| compound | space group | functional | result |
|---|---|---|---|
| rhombohedral Au6SrSi | R-3m, no. 166 | r²SCAN | mean Bader basin volume (Sr) 19.6 Å³; mean Bader basin volume (Au) 23.6 Å³; mean Bader basin volume (Si) 11.3 Å³ |
| orthorhombic potassium selenate (K2SeO4) | Fddd, no. 70 | r²SCAN | mean Bader basin volume (K) 20.4 Å³; mean Bader basin volume (Se) 8.6 Å³; mean Bader basin volume (O) 19.2 Å³ |
| Cu4NiGe2S7 | C2 | r²SCAN | mean Bader basin volume (Cu) 13.4 Å³; mean Bader basin volume (Ni) 12.9 Å³; mean Bader basin volume (Ge) 13.5 Å³; mean Bader basin volume (S) 22.7 Å³ |
| monoclinic Ga8Rh2Co | C2/m, no. 12 | r²SCAN | mean Bader basin volume (Co) 13.5 Å³; mean Bader basin volume (Rh) 18.1 Å³; mean Bader basin volume (Ga) 14.5 Å³ |
| monoclinic Zn4Ag2Ba3 | C2/m, no. 12 | r²SCAN | mean Bader basin volume (Ba) 29.8 Å³; mean Bader basin volume (Ag) 31.4 Å³; mean Bader basin volume (Zn) 26.6 Å³ |
| trigonal TcSr2LiH6 | P-3m1, no. 164 | r²SCAN | mean Bader basin volume (Li) 3.1 Å³; mean Bader basin volume (Sr) 19.5 Å³; mean Bader basin volume (Tc) 18.1 Å³; mean Bader basin volume (H) 10.0 Å³ |
| trigonal CrAgRbO4 | P31c, no. 159 | r²SCAN | mean Bader basin volume (Rb) 26.7 Å³; mean Bader basin volume (Ag) 22.1 Å³; mean Bader basin volume (Cr) 7.3 Å³; mean Bader basin volume (O) 16.9 Å³ |
| tetragonal AgMg14Sc | P4/mmm, no. 123 | r²SCAN | mean Bader basin volume (Sc) 19.0 Å³; mean Bader basin volume (Mg) 20.6 Å³; mean Bader basin volume (Ag) 42.8 Å³ |
| orthorhombic GaPt2Sc2 | Immm, no. 71 | r²SCAN | mean Bader basin volume (Sc) 11.1 Å³; mean Bader basin volume (Pt) 25.8 Å³; mean Bader basin volume (Ga) 17.0 Å³ |
| tetragonal Al5MnHf | P4/mmm, no. 123 | r²SCAN | mean Bader basin volume (Hf) 16.4 Å³; mean Bader basin volume (Mn) 25.1 Å³; mean Bader basin volume (Al) 14.9 Å³ |
| clathrate-II Na2CsGe17 | - | r²SCAN | mean Bader basin volume (Cs) 39.6 Å³; mean Bader basin volume (Na) 10.7 Å³; mean Bader basin volume (Ge) 24.1 Å³ |
| cubic Mg3NaK4F12 | Im-3m, no. 229 | r²SCAN | mean Bader basin volume (K) 17.9 Å³; mean Bader basin volume (Na) 6.9 Å³; mean Bader basin volume (Mg) 4.4 Å³; mean Bader basin volume (F) 14.7 Å³ |
| tetragonal Zn2NiV | P4mm, no. 99 | r²SCAN | mean Bader basin volume (V) 11.1 Å³; mean Bader basin volume (Ni) 13.0 Å³; mean Bader basin volume (Zn) 13.5 Å³ |
| tetragonal AlAg6 | I4/mmm, no. 139 | r²SCAN | mean Bader basin volume (Ag) 18.0 Å³; mean Bader basin volume (Al) 11.0 Å³ |
| Hf2CoIrBi2 | Pm | r²SCAN | mean Bader basin volume (Hf) 15.3 Å³; mean Bader basin volume (Co) 16.9 Å³; mean Bader basin volume (Ir) 25.1 Å³; mean Bader basin volume (Bi) 26.1 Å³ |
| orthorhombic In3Au2PtY2Gd | Amm2, no. 38 | r²SCAN | mean Bader basin volume (Gd) 18.0 Å³; mean Bader basin volume (Y) 15.9 Å³; mean Bader basin volume (Pt) 25.9 Å³; mean Bader basin volume (Au) 29.9 Å³; mean Bader basin volume (In) 22.5 Å³ |